H interstitial in amorphous In-Sn-Zn-O (In:Sn:Zn = 1:1:1), per-site values, averaged by HSE06 (relaxed in HSE06) (remark: a learned potential made the glass; not checked against measurements; the RPA puts such levels lower in energy; some of its traps are shallow in r2SCAN, and may ionise in a larger cell) → transition level ε(+1/−1) measured down from the CBM -0.86 eV, thermodynamic transition level ε(+1/-1) measured downwards from the CBM, after any downhill hop in each charge state -0.89 eV
interstitial oxygen in low-density amorphous InGaZnO4 (4.75 g/cm³), site adopting a peroxide structure at charge 0, where one O sits 1.96 Å from Zn and 2.13 Å from Ga, and the other 2.02 Å from Zn and 2.16 Å from In by HSE06 hybrid DFT (remark: a learned potential made the glass; not checked against measurements, and a related check on crystals missed; a single hole may be bound too weakly; one site in one model; a lower form of another sort isn't counted) → transition level ε(−1/−2) measured down from the CBM 1.60 eV, transition level ε(−1/−2) measured from the VBM 1.11 eV
O interstitial in amorphous In-Ga-Zn-O (In:Ga:Zn = 4:1:1), at a site where it rests at charge 0 as a peroxide ion, with O bonded to In at 2.32 Å, In at 2.35 Å, Zn at 2.49 Å, and O bonded to In at 2.24 Å, In at 2.27 Å, In at 2.62 Å by r2SCAN meta-GGA (remark: a learned potential made the glass; not checked against measurements, and a related check on crystals missed; a single hole may be bound too weakly; one site in one model; includes a lasting rearrangement of the glass) → transition level ε(−1/−2) measured down from the CBM 0.73 eV, transition level ε(−1/−2) measured from the VBM 0.55 eV
H_i in a-In-Si-O (In:Si = 14:1), 152-atom model no. 6 by HSE06 (relaxed in HSE06) (remark: a learned potential made the glass; not checked against measurements; the RPA puts such levels lower in energy; the trap may ionise in a larger cell) → E_CBM − ε(+1/-1), each charge state in its own ground-state site -1.00 eV
H interstitial in amorphous In-Al-Zn-O (In:Al:Zn = 3:1:2), 154-atom model no. 6 by r2SCAN meta-GGA (remark: a learned potential made the glass; not checked against measurements; the RPA puts such levels lower in energy) → charge transition level ε(+1/-1) below the CBM using the lowest-energy site of each charge state (-1 state restricted to the hydride) -0.97 eV
an O vacancy in amorphous In-W-Zn oxide (In:W:Zn = 3:1:2), mean over sites by HSE06 hybrid DFT (remark: a learned potential made the glass; not checked against measurements; the RPA puts such levels lower in energy; single trapped electrons weren't searched, and may be lower in hybrids; some of its traps are shallow in r2SCAN, and may ionise in a larger cell; at some sites another trap is over 1 eV lower) → transition level ε(+2/0) measured down from the CBM 0.24 eV, thermodynamic transition level ε(+2/0) measured downwards from the CBM, after any downhill hop in each charge state 0.16 eV
H interstitial in amorphous In-Ga-Mg-O (In:Ga:Mg = 1:1:1), 154-atom model no. 6 by HSE06 hybrid DFT (remark: a learned potential made the glass; not checked against measurements; the RPA puts such levels lower in energy) → charge transition level ε(+1/-1) below the CBM using the lowest-energy site of each charge state (-1 state restricted to the hydride) -0.47 eV, E_CBM − ε(+1/-1), each charge state in its own ground-state site 0.04 eV
interstitial H in amorphous In-Ga-Sn-Zn oxide (In:Ga:Sn:Zn = 2:1:1:2), 145-atom model no. 4 by r2SCAN meta-GGA (remark: a learned potential made the glass; not checked against measurements; the RPA puts such levels lower in energy) → charge transition level ε(+1/-1) below the CBM using the lowest-energy site of each charge state (-1 state restricted to the hydride) -1.37 eV